InGaZnO₄ in a low-density amorphous state at 5.24 g/cm³, O atom (neighbours Ga at 1.83 Å (which has 4 O), Zn at 1.93 Å (4 O), Zn at 1.95 Å (4 O)), sample 8, generated by quenching, no defect introduced
functional: HSE06 ΔSCF on r2SCAN geometries
remark: not checked against measurements; a learned potential made the glass
core-level O 1s binding-energy shift (relative to its element's mean in the defect-free film): 0.04 eV

monoclinic HfO2 [P21/c], Ta on Hf's site, charge +1, atom: O with 1 Ta at 1.94 Å and 2 Hf at 2.12 to 2.20 Å, 1.9 Å from the defect
functional: PBEsol ΔSCF on r2SCAN geometries
remark: such values missed their lab check
core-level O 1s binding-energy shift (relative to the same site in the perfect crystal): 0.62 eV
core-level O 1s binding-energy shift (relative to the mean over O's sites in the perfect crystal): 0.38 eV

alpha-quartz SiO₂ [P3₂21], v_O-Zr_Si associate, charge +2, atom: O with 3 Si at 1.77 to 1.84 Å, 1.8 Å from the defect
functional: HSE06 ΔSCF on r2SCAN geometries
remark: such values missed their lab check; an unsure alignment
core-level O 1s binding-energy shift (relative to the perfect crystal): 3.46 eV

Mo(110) (clean surface), O atom (bonded to C, and to 2 Mo of the surface; one of 2 alike) of intact adsorbed Mo(CO)6, θ = 0.89 nm⁻²
functional: PBEsol ΔSCF on r2SCAN+rVV10 geometries
remark: not checked against measurements; partly dissociated, with a bond stretched by over 18%
core-level O 1s binding-energy shift (relative to O bonded to C in gaseous hexacarbonylmolybdenum, after adding the adsorbate-free surface's work function): -3.68 eV